Q: What does r2SCAN+rVV10 give for K2GaAs2 (space group P21/c)?
A: The energy above the hull (EAH) is 0.0 meV/atom, the E_coh is 2.81 eV atom⁻¹ and the crystal density is 3.21 g cm⁻³.

Q: What does r²SCAN give for Heusler compound CrRu2Si?
A: The electron effective mass mn* (density of states) is 2.6 m0, the effective density of states for electrons at T = 300 K is 1.1e+20 cm⁻³, the energy offset of the next same-spin conduction band is 0.00 eV, the hole effective mass mh* is 0.36 m0, the density of states effective mass of holes is 0.36 m0 and the VB effective density of states at 300 K is 5.5e+18 cm⁻³.

Task: estimate the r²SCAN result for monoclinic Zn3RhY2 (space group Cm).
Answer: shear elastic modulus 25.6 GPa, Young's modulus (Y) 69.9 GPa, ν 0.37, crystal density 6.88 g cm⁻³, inverse volume compressibility 87.1 GPa and universal anisotropy index A^U 1.1

Q: What does r²SCAN give for orthorhombic ZnAuSrBa (space group Amm2)?
A: The modulus of the strontium nuclear quadrupole coupling e²Qq/h is 25.1 MHz, the maximum strontium nuclear quadrupole resonance (NQR) frequency is 3.96 MHz, the Vzz(Zn) is 4.73 ×10²¹ V/m², the EFG asymmetry parameter η at the Zn site is 0.05, the modulus of the zinc nuclear quadrupole coupling e²Qq/h is 14.0 MHz and the maximum zinc nuclear quadrupole resonance (NQR) frequency is 4.19 MHz.

Q: What does r2SCAN+U+rVV10 give for tetragonal MnNaK2Cl6 (space group I4/m)?
A: The electron effective mass m* is 8.40 m0.

Task: estimate the HSE06 result for AuGaS2 (space group I-42d).
Answer: calculated bandgap 1.0 eV

Q: What does r2SCAN+rVV10 shifted to the HSE06 gap give for Hf(SeO3)2 (space group R3)?
A: The photon energy hν at the 1 per micron onset of direct absorption is 5.74 eV, the calculated excess of the optical onset over the energy gap is 0.51 eV, the photon energy hν at the 10 per micron onset of direct absorption is 5.78 eV, the direct absorption coefficient at 589 nm is 0.00 per μm and the ideal solar cell efficiency for a 0.5 μm thick absorber with direct absorption only is 0.0 %.

Task: estimate the r²SCAN result for orthorhombic CdSr2BaO4 (space group Cmcm).
Answer: electron effective mass along [001] 0.42 m0, me* along a 0.46 m0 and electron effective mass along b 0.50 m0